Formula; Case; Functional; Remark; Result
amorphous SiBCN (hydrogen content 8 at.%, cell composition Si₂₈B₂₄N₅₄C₈H₁₀); reaction B-N + H2O → B-OH + H-N of one molecule with one B-N bond, at one 1.51 Å bond picked as typical, with the attacked B bonded to 2 N and 1 C, and the leaving N to 1 B and 2 Si at angles of 124° and 140° to the bond, with the molecule beside it, before it reacts; r2SCAN+rVV10; the glass is a bond-switching model; "Bader charge on the attacked B atom 2.16 e; Bader charge q(N) of the leaving atom -2.26 e; partial charge (Bader) on the molecule's O -1.26 e; Bader charge on the transferred H atom 0.61 e"
BSG dielectric containing four boron atoms per 15 silicon atoms (represented by Si₃₀B₈O₇₂); reaction B-O + H2O → B-OH + H-O of one molecule with one B-O bond, at one 1.36 Å bond picked for a low transition state, with the attacked B bonded to 3 O, and the leaving O to 1 B and 1 Si at an angle of 141° to the bond, with the molecule beside it, before it reacts; r2SCAN+rVV10; the glass is a bond-switching model; "Bader charge on the attacked B atom 2.45 e; Bader charge q(O) of the leaving atom -1.64 e; partial charge (Bader) on the molecule's O -1.30 e; Bader charge on the transferred H atom 0.66 e"
amorphous sp²-bonded BN; reaction B-N + NH3 → B-NH2 + H-N of one molecule with one B-N bond, at one 1.5 Å bond picked as typical, with the attacked B bonded to 3 N, and the leaving N to 3 B at angles of 114° and 115° to the bond, before the molecule comes; r2SCAN+rVV10; the glass is a bond-switching model; "Bader charge on the attacked B atom 2.27 e; Bader charge q(N) of the leaving atom -2.27 e"
borophosphosilicate glass (BPSG) with 3 B and 2 P atoms per 14 Si atoms (Si₂₈B₆P₄O₇₅ cell); reaction B-O + HCl → B-Cl + H-O of one molecule with one B-O bond, at one 1.37 Å bond picked for a low transition state, with the attacked B bonded to 3 O, and the leaving O to 1 B and 1 Si at an angle of 118° to the bond, at the transition state; r2SCAN+rVV10; "the glass is a bond-switching model; the attacked bond doesn't fully break"; "Bader charge on the attacked B atom 2.35 e; Bader charge q(O) of the leaving atom -1.54 e; partial charge (Bader) on the molecule's Cl -0.63 e; Bader charge on the transferred H atom 0.61 e"